Calculated properties

Within PBEsol on HSE06 geometries, a defect pair of substitutional N on the O site and an Al vacancy defect (NO–VAl) in theta-Al$_2$O$_3$ in C2/m, #12 (charge -1, spin 1/2, on the Al site with 4 O at a mean 1.77 Å and the O site with 3 Al at a mean 1.79 Å, about C1 symmetry) (remark: this charge is never the stable one) is found to have a sum of Al atomic spin populations of 0.04 electrons, a sum of N atomic spin populations of 0.54 electrons and a sum of O atomic spin populations of 0.42 electrons. Within PBEsol on HSE06 geometries, a defect pair of substitutional B on the Al site and substitutional Hf on the Al site (BAl–HfAl) in wurtzite AlN (charge 0, spin 1/2, about C1 symmetry) is found to have a sum of Al atomic spin populations of 0.31 electrons, a sum of B atomic spin populations of 0.03 electrons, a sum of Hf atomic spin populations of 0.34 electrons and a sum of N atomic spin populations of 0.32 electrons.